{"formula": "orthorhombic Ti3NbN4", "sg": "Cmmm, No. 65", "xc": "optB88-vdW", "average DOS within approximately ±0.2 eV of the Fermi level [states/eV per atom]": 0.426}
{"formula": "Fe3Li", "sg": "Pm-3m", "xc": "DFT-LDA", "elastic tensor component C12 [GPa]": 162.7, "elastic tensor component C44 [GPa]": 127.3, "maximum atom-resolved spin moment [Bohr magnetons]": 1.731, "ν_VRH": 0.342}
{"formula": "Co3Ni2Si10", "sg": "C2/m", "case": "-1.5% biaxial strain in the (001) plane", "xc": "PET-OMat-S (machine-learned potential)", "E_strained − E_unstrained [meV/atom]": 3.775, "mean biaxial stress (tension positive) [GPa]": -3.271}
{"formula": "orthorhombic TiNbSiGe", "sg": "Pmmm, No. 47", "case": "uniaxial [001] strain of +3%", "xc": "DFT (PBEsol)", "average DOS within approximately ±0.2 eV of the Fermi level [states/eV per atom]": 0.581, "E_strained − E_unstrained [meV/atom]": 6.005, "uniaxial stress σ (positive in tension) [GPa]": 4.070}
{"formula": "RuNiCl6", "case": "two-dimensional crystal, under an in-plane biaxial strain of +0.5%", "xc": "RPBE", "calculated Eg^dir [eV]": 0.443}
{"formula": "trigonal SrMg2CO", "sg": "P3m1, No. 156", "case": "(10-10) biaxial strain, ε = -1.6%", "xc": "DFT (PBEsol)", "volume [Å³/atom]": 15}
{"formula": "Ti", "sg": "Fm-3m", "xc": "r2SCAN meta-GGA", "average DOS within approximately ±0.2 eV of the Fermi level [states/eV per atom]": 1.568, "Fermi velocity averaged over the Fermi surface [10⁵ m/s]": 3.491, "VRH shear modulus G [GPa]": 40.10, "E_VRH [GPa]": 107.6, "elastic tensor component C11 [GPa]": 138.5, "elastic tensor component C12 [GPa]": 100.2, "measured": "Ti (P63/mmc): shear modulus = 45 GPa, Young's modulus = 120 GPa (typical value)"}
{"formula": "Si2GeSn", "sg": "Cm", "case": "+1% uniaxial strain along [100]", "xc": "DFT (PBEsol)", "volume [Å³/atom]": 24}